[r2SCAN+rVV10] clean tungsten (110) surface, reaction HfCl4 → HfCl3* + Cl* at a full inhibitor layer of bis(dimethylamino)dimethylsilane (bound by SiMe2(NMe2)2 → SiC4H12N* + C2H6N*; 1.3 per nm²), supercell area of 1.48 nm² (remark: the inhibitors move aside, over an unknown barrier): Bader charge of the reacting W atom at the transition state = 0.06 e, Bader charge of the reacting Hf atom at the transition state = 1.99 e, Bader charge of the reacting Cl atom at the transition state = -0.66 e